Formula, Symmetry, Case, Method, Remark, Result, measured
VMo11, Immm, "(001) surface, film 19.8 angstroms in thickness", r²SCAN+D3(BJ), -, DOS within ~0.2 eV of EF 0.644 states/eV per atom, -
V2Ru, P-3m1, -, MACE-MPA-0 (machine-learned potential), -, elastic tensor component C44 104.0 GPa; Poisson's ratio (Voigt–Reuss–Hill average) 0.330; polycrystalline longitudinal elastic wave velocity vl 6.700 km/s; transverse wave speed cT in a polycrystalline solid 3.375 km/s; Debye temperature (elastic) 472.7 K, -
InAu2Sb, P-6m2, "neutral point defect In_{Sb}, 32-atom supercell, referenced to the pure elements", r²SCAN, doubtful, energy of formation -0.65 eV, -
Li2PtH6, Fm-3m, "point defect In_{Pt}, 1 out of 8", r²SCAN, -, a-axis lattice constant 6.723 Å; average nearest-neighbor distance at the 6-coordinate dopant site 1.871 Å; lattice volume change on a per-atom basis 1.445 %, -
Mg4SnSeS2Te2, Pm, -, GGA-PBEsol, -, formation energy from the elements -0.95 eV/atom, -
MnTiVS4, Cm, "(010) surface, 6.5 Å film", GGA-PBEsol, doubtful, mean nearest-neighbour distance 2.254 Å; separation of the film's two opposite outermost atomic planes 6.536 Å; shortest interatomic contact 2.195 Å, -
CaAuSb, -, "(10-10)-oriented slab, approximately 8 Å thick, with Hg on the outermost Au sites", GGA-PBEsol, -, work function 4.55 eV, -
Ga5AlN6, Pmm2, "neutral point defect Va_{Al}, 48-atom supercell, referenced to the pure elements", r²SCAN, -, energy of formation 9.32 eV, -
Mg2Hg2ZnS5, Cm, "neutral point defect Hg_{S} (next to 1 Hg and 3 Mg), 30-atom supercell, referenced to the pure elements", r²SCAN, doubtful: two programs disagree under PBEsol, energy of formation 3.86 eV, -
Rb2TiF5, Immm, "(010) surface, 6.3 Å film", r²SCAN, -, ionisation energy 2.28 eV, -
Mn2ZnGa, P4/mmm, "neutral point defect Va_{Ga}, 32-atom supercell, referenced to the pure elements", r²SCAN, -, energy of formation 2.06 eV, -
NiAuZn3, P21/m, -, r²SCAN, -, shortest interatomic contact 2.547 Å, -
LiRuO3, Pnma, "(100) surface, film 10.3 angstroms in thickness", HSE, -, work function 5.27 eV, -
MoCr, Pm-3m, -, GGA-PBEsol, -, DOS within ~0.2 eV of EF 0.648 states/eV per atom; average Fermi velocity 4.934 10⁵ m/s, -
Ta2W2S5Se3, P3m1, -, r²SCAN+D3(BJ), -, a-axis lattice constant 3.295 Å; unit cell dimension c 25.08 Å, -
HfB2, P-3m1, -, GGA-PBEsol, -, a-axis lattice constant 3.127 Å; unit cell dimension c 3.448 Å, -
In2AlN2As, Imm2, "Sn substituting for In, 1 in 10", GGA-PBEsol, -, ΔE_sub 0.71 eV, -
Sr2Pd4ZnSi3, P-4m2, "Ga substituting for Si (5-fold site), 16.7% Ga", GGA-PBEsol, -, DOS within ~0.4 eV of EF 0.511 states/eV per atom, -
D019 Ti3In, P6_3/mmc, "point defect Cd_{In}, 1 out of 6", GGA-PBEsol, -, DOS within ~0.4 eV of EF 1.285 states/eV per atom, -
cubic Y2O3, Ia-3, "Lu substituting for Y (site 2 of 2), 1 in 16", HSE, -, computed widest DOS gap near the Fermi level EF 5.658 eV; computed energy gap between occupied and unoccupied states 5.658 eV, undoped Y2O3 (Ia-3): band gap = 5.6 eV (approximate value)
ordered GaP0.5As0.5, R-3m, "(11-20) surface, film 9.8 angstroms in thickness", LDA, -, ionisation energy 5.09 eV, -
PrRu2Ge2, I4/mmm, "neutral point defect Va_{Pr}, 25-atom supercell, referenced to the pure elements", GGA-PBEsol, -, energy of formation 4.84 eV, -
Ta4Cr3C7, R3, -, r²SCAN, -, formation energy from the elements -0.42 eV/atom, -
W2Ru3Co3, P-6m2, "neutral point defect Va_{W} (site 1 of 2), 24-atom supercell, referenced to the pure elements", LDA, doubtful: it includes the strain energy of another functional's geometry, energy of formation 4.40 eV, -